{"formula": "amorphous Ga-Zn-O with Ga:Zn = 1:2", "case": "O atom (neighbours Ga at 1.87 Å (which has 4 O), Zn at 1.89 Å (3 O), Zn at 1.92 Å (3 O); 2.69 Å from the defect) at an O vacancy holding one H (charge +1; as H on metal; the missing O was bonded to 1 Ga and 2 Zn; nearest metals Ga at 1.8 Å, Zn at 1.9 Å, Zn at 2.4 Å, Zn at 3.3 Å and Zn at 3.4 Å)", "xc": "r²SCAN ΔSCF", "remark": "not checked against measurements; a learned potential made the glass; without the cell's charged background, about 0.2 eV higher per unit of positive charge", "oxygen 1s core-level binding energy minus its mean value in the film without defects [eV]": 0.14}
{"formula": "cubic BAs", "sg": "F-43m", "case": "Re on B's site, with the pure elements as reservoirs", "xc": "DFT-HSE06", "remark": "a hybrid suits this metal reservoir poorly; not checked against measurements", "formation energy for EF in the middle of the band gap [eV]": 4.05, "energetically most favorable charge state, Fermi level halfway between VBM and CBM [e]": 0.00, "defect formation energy ΔHD,q (q = 0, EF = EV) [eV]": 4.05, "defect formation energy ΔHD,q (q = -1, EF = EV) [eV]": 5.86}
{"formula": "monoclinic HfO₂", "case": "C_O-Si_Hf, O site with 4 Hf ligands, mean bond length 2.20 Å, net spin moment 1 μB when the charge is -1 and 0 μB when it is -2", "xc": "HSE06 + one-dimensional multiphonon theory", "remark": "one charge is never the lowest (negative U); such values missed their lab check badly, and real capture can be far faster", "electron trapping cross-section at 300 K, direct multiphonon mechanism, trap charge -1 before capture [cm²]": 1.1e-20, "electron trapping cross-section at 150 K, direct multiphonon mechanism, trap charge -1 before capture [cm²]": 4.2e-22, "electron trapping cross-section at 450 K, direct multiphonon mechanism, trap charge -1 before capture [cm²]": 1.1e-19, "direct multiphonon electron capture coefficient at 300 K for the defect in charge state -1 [cm³/s]": 1e-13, "thermal activation energy of σn near 300 K, electron capture at q = -1 [eV]": 0.14}
{"formula": "β-PbF2(111)", "case": "reaction Pb(C2H5)* + F* + Zn(C2H5)2(g) → Pb(C2H5)2* + ZnF(C2H5)(g) at a top Pb atom (originally bonded to 7 F), 1.35 nm² cell", "xc": "r²SCAN+rVV10", "remark": "not checked against measurements; a state may be metastable; includes a rearrangement of the surface; may include a rearrangement of the surface", "ligand-uptake reaction energy [eV]": 1.19}
{"formula": "reaction Al(N(CH3)2)* → Al* + N(CH3)2* on Al/Rh-terminated RhAl(110) precovered with 15.8 Al per nm²", "case": "surface cell area 1.01 nm²", "xc": "rev-vdW-DF2", "remark": "this method missed its lab check on clean surfaces' barriers; the surface itself rearranges", "forward barrier Ea,fwd, referenced to the adsorbed reactant [eV]": 0.49, "transition-state energy relative to the separately adsorbed products [eV]": 0.13, "change in apparent activation energy relative to the clean surface, both measured from the gas phase [eV]": 0.36}
{"formula": "a single Fe adatom at a B step (with a triangular microfacet) of Rh(111)", "xc": "r²SCAN+rVV10", "remark": "the slab's magnetism may be an artefact", "energy change for attachment to the step from the lower terrace, relative to the terrace site [eV]": -0.790}
{"formula": "2H-MoS₂", "case": "F_S-O_S, 2H polytype, at the measured lattice, charge +1, C3v symmetry, local vibrational mode: the 3rd highest of 3, mostly of atoms other than the defect's O and F, in a phonon gap", "xc": "DFT-r2SCAN", "remark": "its lab check passed, but had no case like this", "harmonic frequency [1/cm]": 258, "harmonic vibrational frequency with ¹⁸O substituted for ¹⁶O at the defect O atom [1/cm]": 257}
{"formula": "rutile O₂Ti", "sg": "P4₂/mnm", "case": "Zn_Ti", "xc": "DFT-HSE06", "shortest Zn–O separation, defect charge 0 [Å]": 1.97, "off-center distance of the Zn dopant, charge state 0 [Å]": 0.21}
{"formula": "V_O near the orthorhombic Hf₀.₅Zr₀.₅O₂(100)/amorphous Al₂O₃ interface", "case": "depth 2.1 Å into o-Hf₀.₅Zr₀.₅O₂ measured from interface 1, 2 Hf + 1 Zr coordination", "xc": "DFT-HSE06", "remark": "one site in one model; this method missed its lab check", "91Zr isotropic hyperfine interaction at the main spin-bearing atom, charge state +1 [MHz]": -80.5}
{"formula": "SiICH₃* → SiCH₃* + I* on Si-terminated ZrSi₂(021) (c < a < b)", "xc": "rev-vdW-DF2", "remark": "not checked against measurements", "ΔrE for separately adsorbed species [eV]": -0.92}
{"formula": "amorphous InGaZnO4 with 6.9 OH per nm²", "case": "band of the Si-O stretch of OH bonded to Si (mixed with the Si-O stretch of O bonded to Ga and Si; one mode per cell) at the reacting site after the step O-Si(SiCl3)Cl2* + H2O → O-Si(SiCl3)Cl(OH)* + HCl (earlier: Si2Cl6 binds at O-H and loses Cl as HCl; SiCl3 = trichlorosilyl), 1.2 nm² cell", "xc": "DFT-PBEsol", "remark": "one small patch, and a learned potential made the glass; another conformer than in r2SCAN+rVV10; the product may have lower forms", "mean length of the bonds involved in the stretch [Å]": 1.611}
{"formula": "gaseous Mo((CH3)3CNH)F4", "xc": "ωB97M-V//ωB97X-D3(BJ)", "spin multiplicity of the ground state": 2}